Relaxed structures from a DFT study of CH3C(CH2)CH2 adsorbed on Hf/N-terminated HfN(100)

They can include metastable forms and reference structures, such as a clean host or a free molecule. Learned potentials proposed many of the starting structures, and made any amorphous part.

A slab (C4H7Hf40N40), relaxed in rev-vdW-DF2 with the first 40 atoms held:
91
Lattice="10.1277 0 0 0 10.1277 0 0 0 25" pbc="T T F"
N 0.01 0 6
Hf 5.074 0 6
N 3.048 1.013 6
Hf 8.112 1.013 6
Hf 1.023 2.026 6
N 6.087 2.026 6
Hf 4.061 3.038 6
N 9.125 3.038 6
N 2.035 4.051 6
Hf 7.099 4.051 6
Hf 0.01 5.064 6
N 5.074 5.064 6
Hf 3.048 6.077 6
N 8.112 6.077 6
N 1.023 7.089 6
Hf 6.087 7.089 6
N 4.061 8.102 6
Hf 9.125 8.102 6
Hf 2.035 9.115 6
N 7.099 9.115 6
Hf 0.01 0 8.265
N 5.074 0 8.265
Hf 3.048 1.013 8.265
N 8.112 1.013 8.265
N 1.023 2.026 8.265
Hf 6.087 2.026 8.265
N 4.061 3.038 8.265
Hf 9.125 3.038 8.265
Hf 2.035 4.051 8.265
N 7.099 4.051 8.265
N 0.01 5.064 8.265
Hf 5.074 5.064 8.265
N 3.048 6.077 8.265
Hf 8.112 6.077 8.265
Hf 1.023 7.089 8.265
N 6.087 7.089 8.265
Hf 4.061 8.102 8.265
N 9.125 8.102 8.265
N 2.035 9.115 8.265
Hf 7.099 9.115 8.265
Hf 8.136 1.02 10.528
Hf 0.997 2.018 10.53
Hf 4.06 3.042 10.527
Hf 7.115 4.042 10.534
Hf 0.001 5.049 10.535
Hf 3.048 6.082 10.528
Hf 6.087 7.085 10.528
Hf 9.136 8.117 10.534
Hf 2.022 9.124 10.535
Hf 5.076 10.125 10.529
N 0.01 0.001 10.567
N 3.042 1.017 10.553
N 6.093 2.022 10.558
N 9.124 3.037 10.567
N 2.031 4.046 10.553
N 5.078 5.061 10.555
N 8.116 6.081 10.56
N 1.02 7.086 10.56
N 4.057 8.105 10.554
N 7.105 9.12 10.558
Hf 3.058 1.013 12.703
Hf 6.079 2.026 12.705
Hf 2.045 4.055 12.703
Hf 5.072 5.065 12.711
Hf 8.11 6.077 12.713
Hf 1.026 7.089 12.713
Hf 4.063 8.103 12.711
Hf 7.092 9.111 12.706
Hf 0.013 0.004 12.849
N 8.096 1.009 12.791
N 1.044 2.032 12.778
Hf 9.128 3.038 12.849
N 7.095 4.051 12.844
N 0.015 5.067 12.848
N 9.121 8.099 12.844
N 2.04 9.117 12.849
N 5.078 -0.001 12.853
N 4.059 3.04 12.851
N 3.049 6.081 12.853
N 6.088 7.087 12.851
C 9.906 0.288 15.309
C 9.112 2.68 15.309
H 8.064 2.383 15.427
H 8.887 10.029 15.428
H 2.134 1.452 15.511
C 10.093 1.678 15.482
H 1.566 3.158 15.508
H 9.346 3.671 15.715
H 0.557 9.762 15.717
C 1.347 2.138 15.869
H 1.417 2.163 16.97

A slab (C4H7Hf40N40), relaxed in rev-vdW-DF2 with the first 40 atoms held:
91
Lattice="10.1277 0 0 0 10.1277 0 0 0 25" pbc="T T F"
N 0.01 0 6
Hf 5.074 0 6
N 3.048 1.013 6
Hf 8.112 1.013 6
Hf 1.023 2.026 6
N 6.087 2.026 6
Hf 4.061 3.038 6
N 9.125 3.038 6
N 2.035 4.051 6
Hf 7.099 4.051 6
Hf 0.01 5.064 6
N 5.074 5.064 6
Hf 3.048 6.077 6
N 8.112 6.077 6
N 1.023 7.089 6
Hf 6.087 7.089 6
N 4.061 8.102 6
Hf 9.125 8.102 6
Hf 2.035 9.115 6
N 7.099 9.115 6
Hf 0.01 0 8.265
N 5.074 0 8.265
Hf 3.048 1.013 8.265
N 8.112 1.013 8.265
N 1.023 2.026 8.265
Hf 6.087 2.026 8.265
N 4.061 3.038 8.265
Hf 9.125 3.038 8.265
Hf 2.035 4.051 8.265
N 7.099 4.051 8.265
N 0.01 5.064 8.265
Hf 5.074 5.064 8.265
N 3.048 6.077 8.265
Hf 8.112 6.077 8.265
Hf 1.023 7.089 8.265
N 6.087 7.089 8.265
Hf 4.061 8.102 8.265
N 9.125 8.102 8.265
N 2.035 9.115 8.265
Hf 7.099 9.115 8.265
Hf 8.113 1.014 10.531
Hf 1.022 2.027 10.533
Hf 4.057 3.032 10.526
Hf 7.112 4.068 10.529
Hf 0 5.072 10.536
N 5.074 5.064 10.547
Hf 3.049 6.089 10.533
Hf 6.091 7.095 10.496
Hf 9.121 8.093 10.539
Hf 2.046 9.108 10.537
N 7.099 9.114 10.539
Hf 5.067 10.111 10.535
N 3.049 1.006 10.561
N 6.087 2.028 10.556
N 9.124 3.044 10.561
N 2.034 4.058 10.562
N 8.107 6.081 10.59
N 1.022 7.091 10.572
N 4.066 8.095 10.589
N 0.013 10.122 10.558
Hf 0.01 0.007 12.71
Hf 3.048 1.01 12.721
Hf 6.085 2.029 12.705
Hf 9.125 3.043 12.719
Hf 2.04 4.047 12.712
Hf 5.064 5.05 12.691
Hf 1.026 7.09 12.727
N 6.085 7.085 12.656
Hf 7.114 9.142 12.706
N 5.079 0.001 12.848
N 7.091 4.051 12.832
N 3.044 6.068 12.835
Hf 4.116 8.078 12.847
N 9.132 8.107 12.848
N 8.118 1.028 12.853
N 1.024 2.027 12.856
N 4.058 3.033 12.85
N 0 5.072 12.857
Hf 8.06 6.108 12.855
N 2.048 9.11 12.858
H 7.956 8.933 15.128
C 7.17 6.411 15.296
C 4.895 7.515 15.306
H 6.316 9.709 15.272
C 6.303 7.525 15.421
H 6.736 5.42 15.484
H 4.382 6.559 15.474
C 6.958 8.877 15.612
H 8.17 6.534 15.736
H 4.366 8.376 15.738
H 7.159 9.062 16.681
